Calculated properties

[CHGNet 0.3.0 (machine-learned potential)] β-tin-type InSb [I-4m2], (100) surface, 5.8 Å film: surface energy = 0.10 J/m2
[PBEsol] Ru3Ir [Imm2], (100) slab, 4.0 Å thick film: density of states within about 0.2 eV of the Fermi level = 1.630 states/eV per atom
[BLYP] rock-salt YN [Fm-3m], (001) slab, 12.1 Å thick film (remark: doubtful: it includes the strain energy of another functional's geometry): surface energy = 0.85 J/m2
[PET-OMat-S+D3(BJ) (machine-learned potential)] In4S3Te3 [Cm]: lowest optical phonon at the zone centre (negative if imaginary) = 22.00 cm⁻¹
[optB88-vdW] In2GaAlN4 [P3m1] (remark: doubtful: it includes the strain energy of another functional's geometry): formation energy = -0.51 eV/atom
[PBE] NaNbS2 [P63/mmc]: formation energy = -1.26 eV/atom
[PBEsol] TaSi3C4 [P3m1], (11-20) surface, 4.7 Å film: mean distance to the nearest neighbour = 1.849 Å, distance between the film's outermost nuclei = 3.334 Å, shortest distance between two atoms = 1.772 Å
[PBE] TiNiSi [P4/nmm], (100) surface, 9.0 Å film: mean distance to the nearest neighbour = 2.408 Å, distance between the film's outermost nuclei = 7.428 Å, shortest distance between two atoms = 2.317 Å